{"formula": "AuIn₂", "sg": "I4/mcm", "experimental value": "AuIn2 (Fm-3m): formation enthalpy = -18 kcal/mol, or -0.26 eV/atom (298.15 K)", "xc": "r2SCAN-L", "remark": "doubtful: it includes the strain energy of another functional's geometry", "formation energy [eV per atom]": -0.15}
{"formula": "AlNbPd₂", "sg": "P6₃/mmc", "xc": "PBEsol", "formation energy [eV per atom]": -0.49}